Simulation summary

crystal	symmetry	case	functional	work function Φ [eV]
BaPt4GaGe	Cmmm	(131) surface	r²SCAN+rVV10	3.29
Ba3Sn2	P4/mbm	(210) surface	DFT-r2SCAN	2.20